First-principles data

According to PBEsol+U, the (010) surface of La2ZnTiO6 (P21/c) (11.2 Å film) (remark: doubtful: it includes the strain energy of another functional's geometry) has a surface energy of 1.3 J/m2. At the r²SCAN+SOC level, a (110)-oriented surface of tetragonal Au5Y4La (P4/mmm) (7.5 Å film) (remark: doubtful: it includes the strain energy of another functional's geometry) shows a surface energy of 1.0 J/m2. According to SG4, a (001)-oriented surface of triclinic Cu2NiLa (P-1) (18.0 Å film) (remark: doubtful: it includes the strain energy of another functional's geometry) has a surface energy of 1.4 J/m2. At the SG4 level, the (11-20) surface of TaNbInC (P-6m2) (6.3 Å film) (remark: doubtful: it includes the strain energy of another functional's geometry) shows a surface energy of 2.6 J/m2. At the HSE level, a (110)-oriented surface of tetragonal Ru5WSc4 (P4/mmm) (4.4 Å film) (remark: doubtful: it includes the strain energy of another functional's geometry) shows a surface energy of 2.2 J/m2. At the PET-OMat-S (machine-learned potential) level, the (001) surface of CrAu8Ag2 (P-1) (15.1 Å film) (remark: not the ground state) shows a surface energy of 0.9 J/m2. According to r²SCAN+D3(BJ), a (10-11)-oriented surface of corundum-type V2O3 (6.0 Å film) has a surface energy of 2.1 J/m2. According to MACE-MPA-0 (machine-learned potential), a (110)-oriented surface of fluorite NpO2 (7.5 Å film) has a surface energy of 1.2 J/m2. At the PET-OMat-S+D3(BJ) (machine-learned potential) level, the (010) surface of Al5As3Sb2 (Cm) (6.2 Å film) shows a surface energy of 0.9 J/m2. At the HISS level, a (010)-oriented surface of orthorhombic Pd2Ta (Immm) (3.8 Å film) (remark: doubtful: it includes the strain energy of another functional's geometry) shows a surface energy of 2.5 J/m2. According to GGA-PBEsol, the (10-10) surface of MnPtF6 (R-3) (7.6 Å film) (remark: not the ground state) has a surface energy of 0.5 J/m2. According to HSE, a (10-10)-oriented surface of hexagonal Cd2Ca (P63/mmc) (10.3 Å film) (remark: doubtful: it includes the strain energy of another functional's geometry) has a surface energy of 0.7 J/m2. At the PBEsol+D3(BJ) level, a (010)-oriented surface of monoclinic Be2MgS3 (Cc) (16.4 Å film) (remark: doubtful: it includes the strain energy of another functional's geometry) shows a surface energy of 0.9 J/m2. At the GGA-PBEsol level, the (100) surface of HfNb2Ga2 (P4/mbm) (7.0 Å film) shows a surface energy of 2.7 J/m2. At the GGA-PBEsol level, a (100)-oriented surface of monoclinic MoZr2N3 (C2/m) (17.1 Å film) shows a surface energy of 2.5 J/m2. At the r²SCAN+SOC level, the (001) surface of HfZrCu3 (Cmcm) (8.4 Å film) shows a surface energy of 2.0 J/m2. According to r²SCAN+D3(BJ), a (001)-oriented surface of tetragonal VTiGe (P4/nmm) (21.0 Å film) has a surface energy of 2.4 J/m2. According to HSE, a (10-10)-oriented surface of trigonal Zn6Se5Te (P31m) (6.0 Å film) has a surface energy of 0.3 J/m2. At the SevenNet-0 (machine-learned potential) level, a (0001)-oriented surface of hexagonal CrBa3N3 (P63/m) (13.5 Å film) shows a surface energy of 0.2 J/m2. At the MS0 level, the (001) surface of TlO4Br (Pnma) (7.6 Å film) (remark: doubtful: it includes the strain energy of another functional's geometry) shows a surface energy of 0.1 J/m2. At the PET-MAD-S 1.6 (machine-learned potential) level, the (100) surface of Ru3Al2B2 (Cmmm) (4.5 Å film) shows a surface energy of 2.8 J/m2. According to HSE, the (110) surface of RhZnSn (F-43m) (10.7 Å film) (remark: doubtful: it includes the strain energy of another functional's geometry) has a surface energy of 1.1 J/m2. According to r²SCAN, a (11-20)-oriented surface of rhombohedral In5N4P (R3m) (5.4 Å film) has a surface energy of 1.1 J/m2. According to MACE-MPA-0 (machine-learned potential), a (11-20)-oriented surface of trigonal CuMgAs (P3m1) (8.2 Å film) has a surface energy of 0.7 J/m2. At the HSE level, a (10-10)-oriented surface of trigonal Cu2RhMg3 (P-3m1) (11.4 Å film) (remark: doubtful: it includes the strain energy of another functional's geometry) shows a surface energy of 1.2 J/m2. At the PET-OMAD-S+D3(BJ) (machine-learned potential) level, a (100)-oriented surface of orthorhombic Hg2CdSeTe2 (Cmc21) (6.7 Å film) shows a surface energy of 0.4 J/m2. According to r²SCAN, a (001)-oriented surface of monoclinic AlGaIrCa (C2/m) (21.3 Å film) has a surface energy of 1.1 J/m2. According to HISS, a (110)-oriented surface of half-Heusler RuZrSb (15.5 Å film) (remark: doubtful: it includes the strain energy of another functional's geometry) has a surface energy of 1.4 J/m2. At the vdW-DF3-opt1 level, a (001)-oriented surface of cubic Zr2C (4.7 Å film) (remark: doubtful: it includes the strain energy of another functional's geometry) shows a surface energy of 1.9 J/m2. At the GGA-PBEsol level, a (100)-oriented surface of tetragonal Al2Ga3N2P3 (I-4m2) (3.6 Å film) (remark: doubtful: the cells may differ in a second way, such as a distortion that only some of them made, so their differences needn't come from the stated change) shows a surface energy of 0.7 J/m2. At the EAM (force field) level, a (11-20)-oriented surface of trigonal Ni4PdCo (P3m1) (7.6 Å film) shows a surface energy of 1.9 J/m2. According to SevenNet-l3i5 (machine-learned potential), a (001)-oriented surface of tetragonal Ti2TaO6 (P42/mnm) (4.5 Å film) has a surface energy of 1.5 J/m2.